In the lab, Al2Se3 (defect wurtzite, P63mc) shows a band gap of 3.1 eV (300 K). When aluminum selenide (Al2Se3) (space group Pnma) is calculated with r2SCAN+rVV10, the computed bandgap is 1.62 eV.